Calculated properties

Formula; Space group; Case; Functional; Remark; Result
scandium orthotantalate; Pnc2, no. 30; neutral vacancy on the oxygen sublattice, Wyckoff position 4c at (0.19, 0.21, 0.29), O-rich limit; DFT (r2SCAN); -; energy of formation 6.8 eV
NdSF; P4/nmm, no. 129; fluorine self-interstitial; hybrid DFT (HSE06); 4f levels left out; "E(+1/-1) - E_VBM 1.81 eV; E_CBM - E(+1/-1) 0.35 eV"
zinc-blende GeSi; F-43m; In on Si's site, in the growth that favours it most; r2SCAN with HSE06 band edges; -; midgap formation energy 0.75 eV
epsilon-Cu₃Sn(010) slab; Pmmn, no. 59; CuSn-terminated, with 2 Cu beneath; DFT (r2SCAN); -; work function Φ 4.3 eV
In₆WO₁₂; R-3, no. 148; europium replacing indium; r2SCAN with HSE06 band edges; -; PL FWHM (300 K, electron capture, initial charge +1) 0.48 eV
CaSiP₂(110) slab; I-42d, no. 122; P-terminated, with CaSi beneath; DFT (r2SCAN); -; outward relaxation of surface P atoms relative to the slab center 0.19 angstrom
zinc-blende CdTe; F-43m; In on Cd's site next to P on Te's site; hybrid DFT (HSE06); -; "Eb for Fermi level in the middle of the gap (positive = bound) 0.58 eV; Eb for Fermi level at the conduction band minimum (positive = bound) 0.58 eV; Eb for neutral defects (positive = bound) 2.09 eV"
Ba₃Cr₂WO₉(11-20) slab; P6₃/mmc, no. 194; terminated by 2 O, with O beneath; r2SCAN+U; -; surface energy 1.2 J/m²
2H-tungsten(IV) selenide; P6₃/mmc, no. 194; complex formed by nitrogen replacing selenium and phosphorus replacing selenium; DFT (r2SCAN); -; E(0/-1) - E_VBM 0.26 eV
AgCdInSe₃; Cm, no. 8; nitrogen replacing selenium, at (0.17, 0, 0.9) on Wyckoff site 2a, growth optimized to form this defect; r2SCAN+rVV10 with HSE06 band edges; -; "defect formation energy at the valence band maximum (q = 0) 3.62 eV; defect formation energy at the valence band maximum (q = -1) 3.66 eV"
Y₃ScO₆; R-3, no. 148; magnesium replacing yttrium; r2SCAN with HSE06 band edges; further charges may be stable; "unpaired electron count at charge +1 0.00; unpaired electron count at charge 0 1; unpaired electron count at charge -1 0.00"
Ca₄Ag₃Bi(01-18) slab; R-3m, no. 166; Ag-terminated, with Ca beneath; DFT (r2SCAN); -; surface energy 0.6 J/m²